Simulation summary

Calculations on K₂AgAuTe₂ (#187) with r²SCAN+rVV10 yield a 1D u_rms(K) at 0 K of 0.065 Å, a 1D u_rms(Ag) at 0 K of 0.049 Å, a 1D u_rms(Au) at 0 K of 0.042 Å and a 1D u_rms(Te) at 0 K of 0.043 Å. With r2SCAN meta-GGA, we obtain for Ba7Ag(BO3)6 (P-1) a 1D u_rms(Ag) at 0 K of 0.035 Å, a 1D u_rms(Ba) at 0 K of 0.040 Å, a 1D u_rms(B) at 0 K of 0.057 Å and a 1D u_rms(O) at 0 K of 0.065 Å. Calculations on Sr₂Pd₃O₈ (#166) with r2SCAN meta-GGA yield a 1D u_rms(Sr) at 0 K of 0.038 Å, a 1D u_rms(Pd) at 0 K of 0.030 Å and a 1D u_rms(O) at 0 K of 0.053 Å. Calculations on KCa(CO₃)F (potassium calcium carbonate fluoride) (#187) with r2SCAN meta-GGA yield a 1D u_rms(K) at 0 K of 0.060 Å, a 1D u_rms(Ca) at 0 K of 0.049 Å, a 1D u_rms(C) at 0 K of 0.054 Å, a 1D u_rms(O) at 0 K of 0.068 Å and a 1D u_rms(F) at 0 K of 0.077 Å.